Computed values

Task: estimate the r2SCAN result for orthorhombic Ni₄GeSb (space group Cmcm, no. 63).
Answer: mean Bader basin volume (Ni) 11.5 Å³, mean Bader basin volume (Ge) 15.1 Å³ and mean Bader basin volume (Sb) 17.1 Å³

Task: estimate the r2SCAN result for monoclinic CaPbSiO₅ (space group C2/c, no. 15).
Answer: mean Bader basin volume (Ca) 12.5 Å³, mean Bader basin volume (Pb) 13.3 Å³, mean Bader basin volume (Si) 2.9 Å³ and mean Bader basin volume (O) 15.1 Å³

Q: What does r²SCAN+rVV10 give for monoclinic Tl₄NpSe₄ (space group C2/m, no. 12)?
A: The mean Bader basin volume (Tl) is 31.2 Å³, the mean Bader basin volume (Np) is 20.6 Å³ and the mean Bader basin volume (Se) is 31.6 Å³.

Q: What does r2SCAN give for cubic Ni₂₁Sb₂P₆ (space group Fm-3m, no. 225)?
A: The mean Bader basin volume (Ni) is 10.7 Å³, the mean Bader basin volume (Sb) is 18.4 Å³ and the mean Bader basin volume (P) is 12.0 Å³.

Task: estimate the r²SCAN+rVV10 result for monoclinic Tl₂SnTeSe (space group P2₁/m, no. 11).
Answer: mean Bader basin volume (Tl) 30.9 Å³, mean Bader basin volume (Sn) 26.4 Å³, mean Bader basin volume (Te) 42.5 Å³ and mean Bader basin volume (Se) 32.8 Å³

Task: estimate the r2SCAN result for rhombohedral La₂AuAl₆Si₄ (space group R-3m, no. 166).
Answer: mean Bader basin volume (La) 23.3 Å³, mean Bader basin volume (Au) 38.8 Å³, mean Bader basin volume (Al) 8.4 Å³ and mean Bader basin volume (Si) 34.1 Å³

Q: What does r2SCAN give for orthorhombic YSc₃Au₂ (space group Pmc2₁, no. 26)?
A: The mean Bader basin volume (Y) is 17.2 Å³, the mean Bader basin volume (Sc) is 13.0 Å³ and the mean Bader basin volume (Au) is 39.6 Å³.

Q: What does r²SCAN+rVV10 give for triclinic C₁₆H₂₂CdN₄O₈ (space group P-1, no. 2)?
A: The mean Bader basin volume (N) is 14.5 Å³, the mean Bader basin volume (H) is 4.4 Å³, the mean Bader basin volume (Cd) is 15.1 Å³, the mean Bader basin volume (C) is 9.4 Å³ and the mean Bader basin volume (O) is 16.6 Å³.

Q: What does r²SCAN+rVV10 give for monoclinic C₁₀H₁₉NO (space group P2₁, no. 4)?
A: The mean Bader basin volume (C) is 8.0 Å³, the mean Bader basin volume (H) is 6.4 Å³, the mean Bader basin volume (O) is 15.9 Å³ and the mean Bader basin volume (N) is 12.3 Å³.

Task: estimate the r2SCAN result for MoPd3Pt4 (space group I4/mmm).
Answer: mean Bader basin volume (Mo) 12.2 Å³, mean Bader basin volume (Pd) 14.2 Å³ and mean Bader basin volume (Pt) 16.5 Å³

Q: What does r2SCAN give for CaCu6Al6 (space group Immm)?
A: The mean Bader basin volume (Ca) is 12.7 Å³, the mean Bader basin volume (Cu) is 16.9 Å³ and the mean Bader basin volume (Al) is 12.1 Å³.

Task: estimate the r²SCAN+rVV10 result for triclinic C₆H₂₀N₂O₉Pt (space group P-1, no. 2).
Answer: mean Bader basin volume (N) 13.6 Å³, mean Bader basin volume (H) 3.5 Å³, mean Bader basin volume (Pt) 12.8 Å³, mean Bader basin volume (C) 7.4 Å³ and mean Bader basin volume (O) 16.7 Å³

Q: What does r2SCAN give for orthorhombic Y₂Ni₃ (space group Fdd2, no. 43)?
A: The mean Bader basin volume (Y) is 15.9 Å³ and the mean Bader basin volume (Ni) is 18.3 Å³.

Q: What does r²SCAN+rVV10 give for orthorhombic Pb₂CuUSe₅ (space group Cmc2₁, no. 36)?
A: The mean Bader basin volume (Pb) is 25.8 Å³, the mean Bader basin volume (Cu) is 14.5 Å³, the mean Bader basin volume (U) is 19.5 Å³ and the mean Bader basin volume (Se) is 30.0 Å³.

Q: What does r2SCAN give for orthorhombic aluminum titanate (space group Cmc2₁, no. 36)?
A: The mean Bader basin volume (Al) is 3.3 Å³, the mean Bader basin volume (Ti) is 6.9 Å³ and the mean Bader basin volume (O) is 13.6 Å³.

Q: What does r2SCAN give for tetragonal La₅Ru₂Ag (space group I4/mcm, no. 140)?
A: The mean Bader basin volume (La) is 26.7 Å³, the mean Bader basin volume (Ru) is 27.7 Å³ and the mean Bader basin volume (Ag) is 36.6 Å³.

Q: What does r2SCAN give for tetragonal Pd₄CuAu₃ (space group I4/mmm, no. 139)?
A: The mean Bader basin volume (Pd) is 15.2 Å³, the mean Bader basin volume (Cu) is 11.3 Å³ and the mean Bader basin volume (Au) is 17.2 Å³.

Q: What does r2SCAN give for Ta5Ir4Au (space group P4/mmm)?
A: The mean Bader basin volume (Ta) is 13.2 Å³, the mean Bader basin volume (Ir) is 18.8 Å³ and the mean Bader basin volume (Au) is 20.1 Å³.

Task: estimate the r2SCAN result for CaY2Ir9 (space group R-3m).
Answer: mean Bader basin volume (Ca) 12.3 Å³, mean Bader basin volume (Y) 14.1 Å³ and mean Bader basin volume (Ir) 18.9 Å³

Task: estimate the r2SCAN result for Rb2GdGaSi4O12 (space group C2/c).
Answer: mean Bader basin volume (Rb) 26.9 Å³, mean Bader basin volume (Gd) 14.8 Å³, mean Bader basin volume (Ga) 8.6 Å³, mean Bader basin volume (Si) 2.8 Å³ and mean Bader basin volume (O) 17.5 Å³

Q: What does r²SCAN+rVV10 give for orthorhombic GaTa₄Te₆Se₂ (space group Imm2, no. 44)?
A: The mean Bader basin volume (Ga) is 17.7 Å³, the mean Bader basin volume (Ta) is 15.7 Å³, the mean Bader basin volume (Te) is 33.0 Å³ and the mean Bader basin volume (Se) is 27.9 Å³.

Q: What does r2SCAN give for monoclinic NiIrGe₂ (space group P2₁/m, no. 11)?
A: The mean Bader basin volume (Ni) is 12.1 Å³, the mean Bader basin volume (Ir) is 18.5 Å³ and the mean Bader basin volume (Ge) is 14.0 Å³.

Task: estimate the r²SCAN+rVV10 result for GdTlPo2 (space group R-3m).
Answer: mean Bader basin volume (Gd) 20.0 Å³, mean Bader basin volume (Tl) 32.8 Å³ and mean Bader basin volume (Po) 46.9 Å³

Q: What does r2SCAN give for hexagonal Sc₃IrIn₃Si₂ (space group P-62m, no. 189)?
A: The mean Bader basin volume (Sc) is 12.2 Å³, the mean Bader basin volume (Ir) is 25.4 Å³, the mean Bader basin volume (In) is 20.2 Å³ and the mean Bader basin volume (Si) is 26.5 Å³.

Task: estimate the r2SCAN result for orthorhombic Ti₂Nb₅Ru (space group Pbam, no. 55).
Answer: mean Bader basin volume (Ti) 11.3 Å³, mean Bader basin volume (Nb) 18.4 Å³ and mean Bader basin volume (Ru) 21.5 Å³

Q: What does r2SCAN give for hexagonal Y₃Rh₉Sn₃Ge₂ (space group P-62m, no. 189)?
A: The mean Bader basin volume (Y) is 14.2 Å³, the mean Bader basin volume (Rh) is 19.0 Å³, the mean Bader basin volume (Sn) is 17.3 Å³ and the mean Bader basin volume (Ge) is 13.5 Å³.

Q: What does r2SCAN give for orthorhombic Ag₃In (space group Pmm2, no. 25)?
A: The mean Bader basin volume (Ag) is 18.4 Å³ and the mean Bader basin volume (In) is 18.6 Å³.

Task: estimate the r2SCAN result for monoclinic CaMg₅S₆ (space group C2/m, no. 12).
Answer: mean Bader basin volume (Ca) 12.2 Å³, mean Bader basin volume (Mg) 5.8 Å³ and mean Bader basin volume (S) 30.2 Å³

Q: What does r2SCAN give for Ca3C3S (space group Cm)?
A: The mean Bader basin volume (Ca) is 13.3 Å³, the mean Bader basin volume (C) is 17.0 Å³ and the mean Bader basin volume (S) is 31.3 Å³.

Task: estimate the r2SCAN result for Nb3Rh3Pd2 (space group Immm).
Answer: mean Bader basin volume (Nb) 13.2 Å³, mean Bader basin volume (Rh) 17.0 Å³ and mean Bader basin volume (Pd) 16.0 Å³

Task: estimate the r2SCAN result for orthorhombic BaRh₃GeB (space group Cmcm, no. 63).
Answer: mean Bader basin volume (Ba) 23.5 Å³, mean Bader basin volume (Rh) 19.8 Å³, mean Bader basin volume (Ge) 17.1 Å³ and mean Bader basin volume (B) 7.5 Å³

Q: What does r²SCAN+rVV10 give for monoclinic Na₄MgBr₆ (space group Cc, no. 9)?
A: The mean Bader basin volume (Na) is 10.5 Å³, the mean Bader basin volume (Mg) is 6.4 Å³ and the mean Bader basin volume (Br) is 47.0 Å³.